First-principles data

We ran PBEsol on a BaTiO3/BaSnO3 superlattice (perovskite structure, (001) orientation) (alternating 1 and 1 cation planes, zero stress) (remark: not checked against measurements) and found that its E − 0.5 E(perovskite BaTiO3) − 0.5 E(perovskite BaSnO3) is 1.1 meV per formula unit.